Formula & Space group & System & Method & Result & expt. \\
\hline
Ta$_5$WC$_6$ & #65 & - & DFT-PBE & mean atomic volume 11 Å3/atom & - \\
wurtzite AlP & P63mc & - & DFT-r2SCAN & Debye temperature (elastic) 558.4 K & AlP (F-43m): Debye temperature 687 K (300 K) \\
CuMnHf$_2$F$_{11}$ & #12 & - & PBE+U & mean atomic volume 15 Å3/atom & - \\
IrPd2Ni5Si8 & Pm & -0.75% uniaxial strain along [100] & DFT-PBE & longest Ir bond length in the first coordination shell 2.911 Å; ⟨ε$_⊥$⟩ 0.279 % & - \\
MnRhCd$_2$ & #225 & at 3 GPa & LDA (VWN) & density of states within about 0.2 eV of the Fermi energy 0.618 states/eV per atom; average band velocity magnitude at E$_F$ 4.421 10⁵ m/s; DOS spin polarization near E$_F$ -31.10 %; largest atomic spin magnetic moment 3.616 μB & - \\
In3SbS3 & R3c & - & PET-OMAD-S (machine-learned potential) & lowest optical phonon frequency at Γ (imaginary shown as negative) 43.87 1/cm & - \\
ordered Si$_{0.5}$Ge$_{0.5}$ & #51 & +1.8% shear strain between [010] and [100] & GW (G₀W₀@PBE) & calculated VBM–CBM gap 0.7 eV & Si0.5Ge0.5 (alloy, amorphous): optical gap 1.43 eV (film, hydrogenated a-Si,Ge:H, about 50 at.% Ge, magnetron sputtered, Tauc plot) \\
ordered Ta$_{0.5}$Nb$_{0.5}$C & #8 & +1% uniaxial strain along [001] & DFT-PBE & density of states within about 0.4 eV of the Fermi energy 0.334 states/eV per atom & - \\